Simulation summary

| Formula | Space group | Case | Functional | DOS near EF (about ±0.4 eV) [states/eV per atom] |
|---|---|---|---|---|
| Ta3Mg5N8 | R-3m | neutral magnesium-site vacancy (V(Mg)) (site 2 of 3), 32-atom host supercell | r²SCAN | 0.001 |
| CuNiTe | F-43m | neutral tellurium-site vacancy (V(Te)), 24-atom host supercell | r²SCAN | 0.547 |